Simulation summary

D019 Fe3Sn (space group #194), transition: Curie by r2SCAN linear response, Monte Carlo => T_C from linear-response J_ij 1321 K; vs lab value: Curie temperature 743 K
Co4ZnSi3 (space group R3), transition: Curie by r2SCAN linear response, Monte Carlo => T_C from linear-response J_ij 225 K